Simulation summary

With DFT-r2SCAN, we obtain for Y2PtSe (Cmcm, no. 63) a calculated VBM–CBM gap of 0.00 eV.
Calculations on Tb2MnSe4 (Fd-3m, no. 227) with DFT-HSE06 (remark: 4f levels left out) yield a calculated VBM–CBM gap of 1.94 eV.